Simulation summary

1. Ru2VNb3 (No. 65): r2SCAN interband ε2 averaged over 800–2500 nm 55
2. Ga2PdCaGe (No. 44): r2SCAN interband ε2 averaged over 800–2500 nm 19
3. BiPd6 (No. 166): r2SCAN interband ε2 averaged over 800–2500 nm 53
4. Ni2La3Si3 (No. 63): r2SCAN interband ε2 averaged over 800–2500 nm 29
5. MgPd2Au2 (C2/m): r2SCAN interband ε2 averaged over 800–2500 nm 31
6. Zn4CuY5 (No. 123): r2SCAN interband ε2 averaged over 800–2500 nm 19
7. Zn5Zr4Sc (No. 123): r2SCAN interband ε2 averaged over 800–2500 nm 30
8. ZrGaSe (No. 139): r2SCAN interband ε2 averaged over 800–2500 nm 9.1
9. ZrNiPd (C2/m): r2SCAN interband ε2 averaged over 800–2500 nm 28
10. BiGaPd5 (No. 123): r2SCAN interband ε2 averaged over 800–2500 nm 52
11. Ca5Pt2Sn5 (C2/m): r2SCAN interband ε2 averaged over 800–2500 nm 27
12. Ir2RuZr3 (No. 65): r2SCAN interband ε2 averaged over 800–2500 nm 25
13. RhCo3Mn4 (No. 139): r2SCAN interband ε2 averaged over 800–2500 nm 23
14. Au2MnMg (No. 123): r2SCAN interband ε2 averaged over 800–2500 nm 40
15. Ir2Y3Ge3 (No. 63): r2SCAN interband ε2 averaged over 800–2500 nm 26
16. VTi4B6 (No. 65): r2SCAN interband ε2 averaged over 800–2500 nm 32
17. SnTa4 (No. 12): r2SCAN interband ε2 averaged over 800–2500 nm 46
18. SnZn2Rh4Zr (No. 123): r2SCAN interband ε2 averaged over 800–2500 nm 30
19. PdTiB (No. 63): r2SCAN interband ε2 averaged over 800–2500 nm 23
20. IrCoMn2 (No. 119): r2SCAN interband ε2 averaged over 800–2500 nm 36
21. Al4Ga4La3 (No. 71): r2SCAN interband ε2 averaged over 800–2500 nm 35
22. AgPd3Mg2 (No. 65): r2SCAN interband ε2 averaged over 800–2500 nm 20
23. Pd4Ca3As4 (No. 47): r2SCAN interband ε2 averaged over 800–2500 nm 22
24. AgCu3Sr2Sb4 (No. 115): r2SCAN interband ε2 averaged over 800–2500 nm 13
25. Zr5Si3S (No. 193): r2SCAN interband ε2 averaged over 800–2500 nm 35
26. AlIr5Ti4 (No. 123): r2SCAN interband ε2 averaged over 800–2500 nm 28
27. In2Ag2Sc2La (No. 166): r2SCAN interband ε2 averaged over 800–2500 nm 29
28. AuRhSb4 (No. 14): r2SCAN interband ε2 averaged over 800–2500 nm 30
29. Mn5Ga2Si (I4/mmm): r2SCAN interband ε2 averaged over 800–2500 nm 30
30. Y2SbSe (No. 59): r²SCAN+rVV10 interband ε2 averaged over 800–2500 nm 3.3
31. YLaGe (No. 139): r2SCAN interband ε2 averaged over 800–2500 nm 18
32. Co2LaAs2 (No. 129): r2SCAN interband ε2 averaged over 800–2500 nm 25